Relaxed structures from a DFT study of these cases:
- an O vacancy with added S near the interface of amorphous HfO2 on amorphous In2O3
- an O vacancy near the interface of amorphous HfO2 on amorphous In2O3

They can include metastable forms and reference structures, such as a clean host or a free molecule. Learned potentials proposed many of the starting structures, and made any amorphous part.

A periodic cell (Hf40In52O157S, charge +1, net moment 1 μB), relaxed in HSE06:
250
Lattice="11 0 0 0 11 0 0 0 26.2338" pbc="T T T"
O 10.877 9.502 0.024
Hf 7.738 8.103 0.23
O 9.542 7.149 0.262
O 5.788 9.425 0.32
Hf 5.69 5.442 0.356
O 0.003 4.547 0.453
In 1.838 5.644 0.471
O 3.964 6.37 0.477
In 9.818 0.235 0.627
O 1.045 0.865 0.578
O 7.733 0.869 0.741
O 2.723 3.664 0.998
O 2.699 9.726 1.072
In 4.124 8.276 1.218
In 5.734 0.328 1.416
In 0.776 2.899 1.453
O 3.798 1.284 1.608
O 6.695 6.991 1.593
O 8.682 9.351 1.66
O 9.925 1.947 1.925
In 10.789 8.313 1.881
O 1.581 7.209 1.966
In 7.967 2.841 2.065
O 5.61 4.588 2.153
In 2.116 0.168 2.441
O 6.143 2.005 2.629
In 4.221 3.083 2.691
O 1.07 4.769 2.961
O 0.262 10.137 3.133
O 8.313 4.653 3.151
O 4.296 7.561 3.21
O 1.393 1.96 3.329
In 7.554 9.251 3.339
O 5.706 10.231 3.301
In 6.599 5.935 3.43
In 10.216 5.323 3.645
In 2.458 6.41 3.652
O 10.061 7.409 3.678
In 10.318 1.407 3.952
O 8.295 1.983 4.107
O 3.506 4.545 4.197
O 7.2 7.617 4.447
O 2.797 10.564 4.421
In 6.429 0.994 4.576
O 4.43 2.112 4.614
In 1.585 3.619 4.723
In 4.304 9.051 4.697
O 10.456 3.405 4.757
O 7.985 10.435 4.958
O 2.312 7.956 5.119
In 0.893 9.578 5.09
O 6.481 5.101 5.405
In 8.367 3.634 5.467
In 8.977 7.533 5.564
O 10.725 0.47 5.743
O 1.283 5.535 5.685
In 4.885 3.815 5.798
O 9.322 5.526 5.755
In 3.334 0.967 5.979
O 6.754 2.496 6.204
O 5.243 10.894 6.183
O 10.373 8.841 6.446
O 1.823 2.461 6.476
O 4.746 8.048 6.501
In 9.016 10.5 6.702
In 2.718 6.705 6.845
In 6.085 6.446 7.093
In 10.799 5.07 7.161
O 4.271 5.311 7.195
O 7.708 7.838 7.2
O 4.253 2.457 7.393
O 9.671 3.188 7.445
S 2.194 10.19 7.434
In 0.207 1.647 7.535
In 6.018 1.399 7.788
In 5.665 9.43 7.872
O 7.417 10.781 8.105
O 1.683 5.138 8.26
O 1.942 7.935 8.328
O 10.156 0.054 8.418
In 2.946 3.547 8.546
O 10.298 6.642 8.529
O 7.33 5.2 8.624
In 0.157 9.006 8.651
O 4.694 0.048 8.992
In 8.261 7.161 9.125
O 5.922 7.728 9.064
O 1.506 2.047 9.329
In 8.649 3.455 9.345
O 6.625 2.425 9.525
In 2.612 0.234 9.731
O 9.434 8.877 9.782
O 10.492 4.193 9.89
In 0.752 5.842 9.948
In 8.585 10.809 10.041
In 6.01 4.509 10.127
O 4.028 4.135 10.182
O 1.281 9.833 10.44
O 9.272 1.779 10.636
In 5.583 0.867 10.774
O 6.597 10.02 10.856
In 0.3 2.759 11.131
In 5.603 7.994 11.13
O 7.872 7.286 11.201
O 7.794 4.254 11.29
O 3.482 7.391 11.25
O 3.62 1.027 11.357
O 0.389 7.125 11.484
O 1.631 4.716 11.595
O 5.687 5.896 11.681
In 9.615 8.246 11.893
In 1.917 8.554 11.939
In 3.637 5.395 11.975
O 8.922 10.258 12.132
In 8.238 2.594 12.442
O 6.655 1.247 12.454
In 7.603 5.849 12.738
O 1.068 1.694 12.781
O 10.188 3.647 12.837
In 3.103 2.165 13.006
O 4.394 3.705 13.127
In 0.17 5.47 13.056
In 7.007 10.292 13.142
O 5.756 8.65 13.157
O 0.127 8.991 13.341
O 9.443 6.728 13.432
O 3.072 9.072 13.562
In 10.119 10.757 13.745
O 9.228 1.59 14.022
O 7.161 3.471 14.179
O 3.943 6.087 14.168
O 1.458 4.06 14.31
O 3.644 0.994 14.61
Hf 0.117 2.629 14.577
O 6.668 6.002 14.575
Hf 4.482 8.095 14.73
O 8.764 9.309 14.703
Hf 5.364 4.315 14.822
O 0.77 6.492 14.784
In 2.215 10.448 14.81
O 6.864 0.327 15.121
O 0.472 0.539 15.141
Hf 10.44 7.982 15.214
Hf 2.409 5.516 15.546
Hf 7.909 2.207 15.625
O 9.652 3.606 15.655
O 1.17 8.886 15.743
O 6.167 8.42 15.806
O 3.56 3.858 15.927
O 3.829 9.761 16.08
Hf 4.9 0.617 16.212
O 5.872 2.594 16.265
O 9.186 6.507 16.279
O 3.319 7.21 16.336
Hf 7.114 6.825 16.453
Hf 8.035 10.054 16.512
O 9.117 0.802 16.569
O 0.889 2.432 16.588
O 5.675 5.343 16.709
O 10.003 9.334 16.929
Hf 9.363 4.712 17.288
Hf 0.068 0.784 17.424
O 1.726 5.057 17.386
Hf 2.256 8.556 17.388
O 8.005 3.216 17.481
O 6.233 10.722 17.485
O 3.631 1.167 17.634
Hf 2.545 3.128 17.654
O 7.781 8.362 17.76
O 1.474 10.427 17.919
Hf 6.213 3.977 18.013
O 0.643 7.487 18.099
O 7.617 5.601 18.246
O 4.375 3.434 18.565
O 10.589 4.45 18.779
Hf 9.919 8.613 18.846
O 8.462 10.368 18.828
O 10.056 1.566 19.045
O 1.474 1.694 18.955
Hf 6.551 9.678 19.141
O 3.167 9.075 19.188
Hf 2.904 0.17 19.39
Hf 1.185 5.831 19.351
O 5.813 7.85 19.374
O 2.113 3.904 19.644
O 3.107 6.306 19.553
O 9.008 7.202 19.91
O 4.956 10.734 19.926
Hf 0.218 2.938 20.14
O 6.11 4.455 20.086
Hf 7.119 6.393 20.214
O 10.481 9.917 20.261
Hf 8.931 0.589 20.445
Hf 4.075 3.661 20.535
Hf 4 7.689 20.492
O 7.199 1.796 20.625
O 0.445 7.441 20.599
O 3.647 1.7 20.807
O 7.181 10.24 21.072
O 0.26 4.909 21.174
O 1.906 10.759 21.222
O 8.407 5.129 21.287
O 9.583 2.465 21.357
O 5.451 6.658 21.475
Hf 5.625 0.772 21.553
Hf 0.826 9.097 21.723
Hf 9.882 6.525 21.835
Hf 7.422 3.495 21.853
O 1.081 2.473 22.001
O 3.183 4.712 21.984
O 7.782 7.573 22.023
O 2.754 8.097 22.015
O 5.359 2.848 22.158
O 9.321 0.112 22.393
O 9.999 8.507 22.633
O 4.253 10.927 22.745
Hf 2.478 1.079 22.817
Hf 8.043 9.547 22.9
Hf 1.311 4.445 23
O 0.699 6.477 23.134
O 6.426 4.803 23.186
Hf 10.226 1.785 23.295
Hf 6.402 6.831 23.355
O 6.777 0.329 23.538
O 8.203 2.785 23.532
Hf 4.419 4.4 23.631
O 6.142 8.858 23.633
O 0.825 0.608 23.847
O 2.997 2.823 23.824
O 1.133 9.048 23.814
O 9.306 6.24 23.915
O 4.491 6.454 23.896
O 10.767 3.647 24.017
Hf 2.586 7.322 23.972
O 2.48 5.219 24.507
Hf 5.018 10.311 24.549
Hf 10.466 7.862 24.679
O 8.586 8.993 24.798
O 3.154 0.456 24.866
O 3.492 8.918 24.941
O 9.357 1.133 25.032
Hf 7.43 1.771 25.116
In 9.442 4.725 25.349
O 6.868 6.584 25.357
O 5.017 3.863 25.504
Hf 1.735 10.164 25.51
O 5.497 1.099 25.615
O 1.255 7.324 25.568
In 3.575 2.245 25.887
O 7.848 3.629 26.229

A periodic cell (Hf40In52O157S, charge +2), relaxed in HSE06:
250
Lattice="11 0 0 0 11 0 0 0 26.2338" pbc="T T T"
O 7.848 3.655 0.014
O 10.882 9.507 0.024
Hf 7.747 8.106 0.223
O 9.557 7.148 0.257
O 5.814 9.422 0.325
Hf 5.732 5.42 0.356
In 1.856 5.634 0.424
O 0.018 4.544 0.47
O 3.995 6.338 0.483
In 9.829 0.239 0.618
O 1.058 0.868 0.583
O 7.751 0.869 0.738
O 2.74 3.659 1.007
In 4.124 8.273 1.138
O 2.695 9.722 1.075
In 5.752 0.324 1.416
In 0.794 2.895 1.46
O 3.814 1.275 1.617
O 6.749 6.965 1.594
O 8.699 9.338 1.671
O 9.947 1.939 1.938
O 1.58 7.187 1.927
In 10.791 8.292 1.864
In 7.999 2.837 2.068
O 5.638 4.584 2.168
In 2.127 0.162 2.437
O 6.174 2.002 2.62
In 4.244 3.087 2.673
O 1.106 4.766 3.003
O 0.28 10.122 3.135
O 8.36 4.636 3.198
O 4.314 7.574 3.152
O 1.418 1.947 3.34
In 7.561 9.245 3.34
O 5.716 10.236 3.319
In 6.652 5.925 3.424
In 2.526 6.39 3.565
In 10.263 5.321 3.695
O 10.108 7.409 3.713
In 10.346 1.385 3.962
O 8.324 1.965 4.117
O 3.522 4.549 4.22
O 7.217 7.613 4.457
O 2.801 10.54 4.454
In 6.463 1 4.565
O 4.478 2.137 4.585
In 1.605 3.596 4.746
In 4.32 9.026 4.656
O 10.483 3.379 4.777
O 7.979 10.415 4.976
O 2.321 7.881 5.079
In 0.883 9.515 5.067
O 6.516 5.121 5.408
In 8.397 3.631 5.464
In 8.989 7.517 5.571
O 10.727 0.426 5.756
In 4.925 3.834 5.788
O 1.27 5.443 5.789
O 9.353 5.52 5.817
In 3.392 0.982 5.9
O 6.764 2.514 6.198
O 5.244 10.938 6.199
O 1.825 2.303 6.446
O 4.773 8.079 6.482
O 10.387 8.812 6.476
In 9.01 10.472 6.713
In 2.739 6.646 6.802
In 6.113 6.474 7.071
O 4.317 5.325 7.198
O 7.739 7.851 7.223
In 10.799 5.069 7.262
O 4.239 2.486 7.367
O 9.649 3.171 7.441
S 2.23 9.866 7.425
In 0.156 1.636 7.527
In 6.009 1.422 7.774
In 5.666 9.452 7.879
O 2.071 8.3 8.013
O 7.407 10.799 8.11
O 1.773 5.242 8.328
O 10.163 0.013 8.429
In 2.955 3.55 8.57
O 7.349 5.221 8.635
O 10.387 6.737 8.591
In 0.056 8.937 8.684
O 4.642 0.068 8.964
O 5.91 7.742 9.065
In 8.223 7.177 9.167
O 1.504 2.012 9.283
In 8.631 3.451 9.346
O 6.606 2.437 9.514
In 2.579 0.196 9.717
O 10.536 4.174 9.77
O 9.358 8.886 9.839
In 0.779 5.822 10.025
In 6.003 4.524 10.123
In 8.538 10.822 10.066
O 4.031 4.094 10.21
O 1.283 9.724 10.361
O 9.264 1.787 10.624
In 5.534 0.887 10.758
O 6.547 10.039 10.838
In 0.282 2.763 11.128
In 5.562 7.992 11.136
O 7.831 7.282 11.233
O 3.419 7.361 11.212
O 7.796 4.264 11.273
O 3.57 0.993 11.35
O 0.345 7.106 11.527
O 1.614 4.677 11.619
O 5.661 5.895 11.678
In 9.563 8.246 11.947
In 3.623 5.381 11.999
In 1.877 8.529 11.974
O 8.869 10.268 12.159
O 6.62 1.271 12.428
In 8.215 2.603 12.441
O 1.053 1.698 12.77
O 10.167 3.648 12.802
In 7.573 5.836 12.761
In 3.087 2.156 13
O 4.378 3.694 13.133
In 0.133 5.464 13.1
O 5.726 8.659 13.146
In 6.948 10.32 13.138
O 0.106 9.003 13.336
O 9.407 6.717 13.46
O 3.058 9.068 13.558
In 10.078 10.754 13.773
O 9.211 1.603 14.014
O 7.153 3.494 14.168
O 3.915 6.088 14.158
O 1.424 4.069 14.319
O 3.638 0.988 14.6
Hf 0.101 2.622 14.583
O 6.626 6.015 14.581
Hf 4.47 8.094 14.741
O 8.765 9.291 14.725
Hf 5.343 4.313 14.833
O 0.759 6.508 14.794
In 2.204 10.452 14.808
O 6.855 0.33 15.106
O 0.46 0.541 15.133
Hf 10.429 7.989 15.25
Hf 7.898 2.219 15.621
O 9.639 3.618 15.642
Hf 2.392 5.52 15.553
O 1.163 8.896 15.744
O 6.156 8.428 15.803
O 3.542 3.86 15.924
O 3.82 9.761 16.075
Hf 4.889 0.62 16.211
O 5.862 2.599 16.251
O 9.176 6.514 16.289
O 3.311 7.211 16.336
Hf 7.101 6.834 16.461
Hf 8.026 10.061 16.518
O 9.107 0.813 16.556
O 0.874 2.428 16.585
O 5.663 5.346 16.716
O 10.005 9.364 16.947
Hf 9.355 4.716 17.29
Hf 0.054 0.78 17.43
O 1.711 5.057 17.387
Hf 2.252 8.563 17.391
O 7.995 3.22 17.475
O 6.226 10.731 17.48
O 3.619 1.171 17.626
Hf 2.532 3.127 17.657
O 7.775 8.371 17.754
O 1.47 10.431 17.922
Hf 6.206 3.981 18.019
O 0.634 7.49 18.085
O 7.611 5.605 18.247
O 4.366 3.434 18.562
O 10.579 4.453 18.78
O 8.453 10.377 18.83
Hf 9.923 8.62 18.858
O 10.046 1.573 19.044
O 1.466 1.698 18.955
Hf 6.545 9.688 19.143
O 3.168 9.082 19.185
Hf 1.177 5.835 19.347
Hf 2.898 0.176 19.391
O 5.811 7.857 19.369
O 3.1 6.311 19.544
O 2.105 3.909 19.644
O 9 7.211 19.909
O 4.953 10.749 19.919
Hf 0.21 2.944 20.14
O 6.102 4.462 20.085
Hf 7.116 6.4 20.213
O 10.478 9.932 20.264
Hf 8.925 0.598 20.448
Hf 4.069 3.669 20.533
Hf 3.999 7.691 20.482
O 7.195 1.807 20.626
O 0.435 7.456 20.583
O 3.644 1.708 20.809
O 7.174 10.249 21.076
O 0.255 4.918 21.172
O 1.905 10.769 21.221
O 8.403 5.136 21.285
O 9.579 2.474 21.359
Hf 5.619 0.784 21.546
O 5.449 6.666 21.471
Hf 0.827 9.106 21.718
Hf 9.878 6.534 21.832
Hf 7.421 3.503 21.857
O 1.078 2.482 22.003
O 3.182 4.718 21.986
O 7.784 7.579 22.026
O 2.756 8.108 22.005
O 5.356 2.858 22.158
O 9.319 0.123 22.398
O 10.002 8.516 22.631
O 4.256 10.931 22.744
Hf 2.478 1.086 22.817
Hf 8.046 9.554 22.9
Hf 1.308 4.454 22.992
O 0.708 6.491 23.12
O 6.426 4.811 23.189
Hf 10.229 1.797 23.295
Hf 6.396 6.839 23.35
O 6.78 0.339 23.548
O 8.204 2.798 23.538
Hf 4.421 4.402 23.631
O 6.147 8.866 23.636
O 3.002 2.825 23.829
O 1.146 9.062 23.806
O 0.828 0.619 23.854
O 9.319 6.246 23.916
O 4.487 6.459 23.888
O 10.771 3.659 24.022
Hf 2.591 7.331 23.955
O 2.478 5.224 24.506
Hf 5.029 10.324 24.541
Hf 10.474 7.87 24.669
O 8.597 9.002 24.798
O 3.162 0.453 24.866
O 9.364 1.153 25.037
O 3.506 8.91 24.963
Hf 7.434 1.778 25.115
In 9.457 4.738 25.36
O 6.868 6.595 25.352
O 5.029 3.856 25.503
Hf 1.738 10.168 25.508
O 5.504 1.099 25.625
O 1.264 7.335 25.553
In 3.585 2.24 25.886

A periodic cell (Hf40In52O157S, charge +3, net moment 1 μB), relaxed in HSE06:
250
Lattice="11 0 0 0 11 0 0 0 26.2338" pbc="T T T"
O 7.834 3.674 0.041
Hf 7.732 8.089 0.216
O 9.57 7.135 0.254
O 5.841 9.396 0.339
O 0.042 4.525 0.449
Hf 5.777 5.364 0.359
In 1.871 5.605 0.363
O 4.021 6.273 0.484
In 9.839 0.24 0.623
O 1.062 0.861 0.588
O 7.759 0.868 0.759
O 2.757 3.629 1.021
In 4.102 8.247 1.03
O 2.669 9.696 1.084
In 5.764 0.297 1.428
In 0.801 2.892 1.468
O 3.819 1.225 1.631
O 6.8 6.893 1.585
O 8.699 9.293 1.688
In 10.791 8.244 1.785
O 1.571 7.139 1.889
O 9.96 1.934 1.952
In 8.008 2.812 2.088
O 5.663 4.527 2.182
In 2.121 0.139 2.443
O 6.182 1.964 2.661
In 4.254 3.029 2.682
O 1.114 4.734 3.024
O 0.267 10.102 3.049
O 4.315 7.556 3.059
O 8.44 4.61 3.23
In 7.548 9.228 3.345
O 1.437 1.916 3.355
In 6.718 5.857 3.41
O 5.698 10.206 3.352
In 2.605 6.31 3.451
In 10.323 5.338 3.818
O 10.324 7.49 3.851
In 10.369 1.377 3.965
O 8.33 1.897 4.141
O 3.539 4.493 4.227
O 7.328 7.54 4.406
In 6.445 0.954 4.6
O 4.428 2.021 4.597
In 4.291 8.949 4.593
O 2.695 10.406 4.596
O 10.484 3.355 4.812
In 1.613 3.562 4.759
In 0.786 9.196 4.848
O 2.345 7.744 5.035
O 7.9 10.321 5.06
O 6.534 5.028 5.392
In 8.397 3.58 5.473
In 9.008 7.531 5.616
O 10.745 0.442 5.759
In 4.935 3.738 5.767
O 1.195 5.381 5.815
O 9.328 5.522 5.863
In 3.314 0.915 5.961
O 6.75 2.433 6.22
O 4.863 7.914 6.327
O 5.197 10.867 6.287
O 1.823 2.332 6.484
O 10.441 8.839 6.473
In 2.736 6.529 6.741
In 9.07 10.543 6.696
In 6.14 6.343 7.056
O 4.31 5.237 7.193
O 7.7 7.878 7.212
O 4.219 2.464 7.339
In 10.761 5.048 7.328
O 9.593 3.151 7.442
In 0.149 1.681 7.515
In 5.895 9.301 7.65
In 5.951 1.386 7.839
O 2.04 8.396 7.823
S 3.051 9.623 7.938
O 7.434 10.809 8.103
O 1.79 5.285 8.332
O 10.262 0.011 8.417
In 2.984 3.581 8.542
O 7.341 5.246 8.618
O 10.398 6.799 8.58
In 0.053 8.967 8.668
O 5.923 7.744 9.04
O 4.475 0.321 9.083
In 8.211 7.204 9.175
O 1.459 2.103 9.314
In 8.595 3.449 9.345
O 6.594 2.471 9.527
O 10.507 4.24 9.707
O 9.338 8.934 9.814
In 2.498 0.391 9.964
In 0.795 5.861 10.022
In 5.992 4.553 10.133
In 8.475 10.848 10.086
O 4.021 4.125 10.205
O 1.309 9.742 10.309
O 9.252 1.813 10.612
O 6.483 10.109 10.828
In 5.452 0.976 10.856
In 0.24 2.827 11.123
In 5.534 8.063 11.096
O 7.826 7.333 11.226
O 3.386 7.393 11.157
O 7.786 4.311 11.272
O 0.335 7.142 11.511
O 3.521 1.098 11.575
O 1.593 4.706 11.616
O 5.649 5.963 11.645
In 9.558 8.284 11.935
In 3.623 5.426 11.992
In 1.87 8.552 11.977
O 8.852 10.293 12.147
O 6.649 1.296 12.447
In 8.204 2.654 12.454
O 0.954 1.689 12.755
O 10.144 3.698 12.798
In 7.546 5.902 12.753
O 4.401 3.749 13.125
In 0.116 5.496 13.087
O 5.721 8.68 13.125
In 2.951 2.334 13.171
In 6.946 10.338 13.154
O 0.114 9.038 13.303
O 9.398 6.762 13.451
O 3.066 9.107 13.538
In 10.095 10.798 13.733
O 9.198 1.631 14.016
O 3.875 6.138 14.125
O 7.157 3.522 14.183
O 1.488 4.003 14.263
Hf 0.068 2.633 14.597
O 6.594 6.051 14.568
O 3.577 1.06 14.667
Hf 4.471 8.121 14.728
O 8.774 9.332 14.702
Hf 5.354 4.332 14.835
O 0.727 6.469 14.803
In 2.199 10.475 14.802
O 6.843 0.349 15.11
O 0.445 0.558 15.138
Hf 10.41 8.008 15.238
Hf 2.396 5.536 15.546
Hf 7.887 2.231 15.63
O 9.633 3.65 15.639
O 1.162 8.891 15.71
O 6.168 8.459 15.781
O 3.544 3.882 15.911
O 3.821 9.775 16.057
Hf 4.879 0.639 16.219
O 5.858 2.617 16.255
O 9.158 6.536 16.276
O 3.314 7.219 16.327
Hf 7.091 6.857 16.462
Hf 8.021 10.075 16.51
O 9.1 0.828 16.558
O 0.861 2.452 16.582
O 5.663 5.364 16.713
O 9.994 9.353 16.929
Hf 9.346 4.74 17.292
Hf 0.049 0.798 17.43
O 1.714 5.068 17.378
Hf 2.239 8.572 17.375
O 7.995 3.237 17.475
O 6.226 10.746 17.483
O 3.624 1.186 17.646
Hf 2.528 3.138 17.657
O 7.764 8.386 17.75
O 1.467 10.443 17.893
Hf 6.204 3.998 18.019
O 0.632 7.498 18.075
O 7.607 5.622 18.245
O 4.358 3.462 18.552
O 10.576 4.466 18.774
O 8.458 10.38 18.828
O 1.455 1.705 18.945
Hf 9.918 8.629 18.853
O 10.036 1.584 19.046
Hf 6.547 9.693 19.139
O 3.149 9.085 19.17
Hf 1.177 5.843 19.339
Hf 2.891 0.18 19.383
O 5.808 7.861 19.355
O 3.101 6.307 19.546
O 2.097 3.912 19.638
O 8.994 7.224 19.906
O 4.942 10.738 19.918
Hf 0.2 2.952 20.136
O 6.1 4.467 20.083
Hf 7.111 6.406 20.213
O 10.483 9.94 20.256
Hf 8.921 0.603 20.449
Hf 4.066 3.679 20.525
Hf 3.998 7.701 20.465
O 7.191 1.81 20.624
O 0.431 7.458 20.574
O 3.648 1.712 20.795
O 7.17 10.255 21.075
O 0.25 4.921 21.168
O 1.904 10.777 21.218
O 8.401 5.139 21.278
O 9.572 2.479 21.365
Hf 5.607 0.792 21.528
O 5.444 6.676 21.463
Hf 0.827 9.11 21.704
Hf 9.874 6.536 21.823
Hf 7.421 3.507 21.856
O 1.074 2.482 21.999
O 3.175 4.713 21.985
O 7.782 7.579 22.027
O 2.758 8.118 21.992
O 5.351 2.863 22.152
O 9.316 0.124 22.4
O 10.004 8.52 22.624
O 4.259 10.939 22.745
Hf 2.47 1.087 22.815
Hf 8.044 9.553 22.899
Hf 1.3 4.452 22.979
O 0.711 6.498 23.11
O 6.421 4.815 23.182
Hf 10.224 1.799 23.299
Hf 6.383 6.841 23.342
O 8.193 2.802 23.548
O 6.784 0.34 23.569
Hf 4.421 4.394 23.625
O 6.143 8.868 23.634
O 3.003 2.817 23.832
O 1.16 9.07 23.793
O 0.826 0.626 23.862
O 9.327 6.243 23.914
O 4.475 6.457 23.872
Hf 2.589 7.333 23.93
O 10.765 3.663 24.015
O 2.475 5.22 24.494
Hf 5.037 10.333 24.528
Hf 10.477 7.869 24.648
O 8.592 8.982 24.794
O 3.166 0.439 24.867
O 9.361 1.164 25.048
O 3.521 8.891 24.989
Hf 7.431 1.776 25.12
O 6.856 6.586 25.344
In 9.46 4.736 25.364
O 5.044 3.821 25.488
O 1.271 7.343 25.54
Hf 1.731 10.167 25.504
O 5.508 1.079 25.649
In 3.59 2.223 25.887
O 10.868 9.509 26.228
